1. triclinic Ag<sub>3</sub>Au<sub>5</sub>Se<sub>4</sub> [P-1]: r2SCAN+rVV10 density 9.65 g/cm³, energy above competing phases 54 meV/atom, cohesive energy 3.33 eV/atom
2. rhombohedral Sr<sub>3</sub>Pb<sub>3</sub>Fe<sub>2</sub>O<sub>12</sub> [R3]: r2SCAN+U density 7.29 g/cm³, energy above competing phases 61 meV/atom
3. orthorhombic LiCeRu [Pnma]: DFT (r2SCAN) density 6.99 g/cm³, cohesive energy 4.19 eV/atom, states at Fermi level 0.56 per eV per atom
4. tetragonal BaFeBr<sub>4</sub> [P-42<sub>1</sub>c]: DFT (r2SCAN) density 4.18 g/cm³, energy above competing phases 32 meV/atom, cohesive energy 3.61 eV/atom
5. rhombohedral KAu<sub>3</sub>Si [R-3m]: DFT (r2SCAN) density 8.85 g/cm³, cohesive energy 3.43 eV/atom, states at Fermi level 0.16 per eV per atom
6. cubic SrPb<sub>3</sub> [Pm-3m]: DFT (r2SCAN) density 9.40 g/cm³, cohesive energy 3.01 eV/atom, states at Fermi level 0.25 per eV per atom
7. tetragonal BaGa<sub>2</sub>F<sub>8</sub> [P4/mmm]: r2SCAN+rVV10 density 4.08 g/cm³, cohesive energy 4.65 eV/atom
8. monoclinic AgMn<sub>2</sub>O<sub>4</sub> [P2/m]: r2SCAN+U density 5.00 g/cm³, energy above competing phases 27 meV/atom
9. CsZn4Sb3 [P4/mmm]: r2SCAN+rVV10 density 5.79 g/cm³, energy above competing phases 8 meV/atom, cohesive energy 2.21 eV/atom, states at Fermi level 0.13 per eV per atom
10. rhombohedral NaTaO<sub>2</sub> [R3m]: DFT (r2SCAN) density 8.96 g/cm³, energy above competing phases 41 meV/atom, cohesive energy 6.09 eV/atom
11. NaCaVF5 [C2/m]: r2SCAN+U density 3.10 g/cm³
12. cubic Rb<sub>3</sub>TaSe<sub>4</sub> [I-43m]: DFT (PBE) density 4.14 g/cm³, cohesive energy 3.74 eV/atom
13. CsBaCl3 [Imma]: DFT (PBE) density 3.02 g/cm³, energy above competing phases 25 meV/atom, cohesive energy 3.74 eV/atom
14. orthorhombic K<sub>2</sub>CoH<sub>7</sub> [Imm2]: DFT (r2SCAN) density 1.83 g/cm³, energy above competing phases -8 meV/atom, cohesive energy 2.50 eV/atom
15. Mg2Al2Te2S3 [C2]: r2SCAN+rVV10 density 3.20 g/cm³, cohesive energy 3.91 eV/atom
16. orthorhombic Cs<sub>2</sub>Pb<sub>3</sub>S<sub>4</sub> [Ibam]: DFT (PBE) density 4.84 g/cm³, energy above competing phases -6 meV/atom, cohesive energy 3.21 eV/atom
17. monoclinic NaLi<sub>4</sub>F<sub>5</sub> [C2/m]: DFT (PBE) density 2.56 g/cm³, energy above competing phases 36 meV/atom, cohesive energy 4.20 eV/atom
18. tetragonal HgWO<sub>4</sub> (mercury tungstate) [I4<sub>1</sub>/amd]: DFT (r2SCAN) density 8.24 g/cm³, energy above competing phases 131 meV/atom, cohesive energy 4.86 eV/atom; vs measured: HgWO4 (monoclinic, C2/c): density 9.212 g/cm³
19. Li9Zr2N6 [C2]: DFT (r2SCAN) density 2.90 g/cm³, energy above competing phases 97 meV/atom, cohesive energy 4.05 eV/atom, states at Fermi level 0.24 per eV per atom
20. tetragonal Mn<sub>3</sub>In [I4/mmm]: DFT (r2SCAN) density 6.97 g/cm³, energy above competing phases -14 meV/atom, cohesive energy 3.06 eV/atom, states at Fermi level 0.55 per eV per atom
21. trigonal LiEu<sub>2</sub>N [P-3m1]: DFT (r2SCAN) density 5.46 g/cm³, energy above competing phases 23 meV/atom, cohesive energy 3.34 eV/atom, states at Fermi level 0.76 per eV per atom
22. orthorhombic NaH<sub>2</sub>SeI [Pmma]: r2SCAN+rVV10 density 3.11 g/cm³, energy above competing phases 35 meV/atom, cohesive energy 2.55 eV/atom
23. tetragonal SrMnAs<sub>2</sub> [P4/nmm]: DFT (r2SCAN) density 5.24 g/cm³, energy above competing phases 24 meV/atom, cohesive energy 3.60 eV/atom, states at Fermi level 0.17 per eV per atom
24. CsFe2OCl5 [C2/m]: r2SCAN+U+rVV10 density 2.71 g/cm³, energy above competing phases 64 meV/atom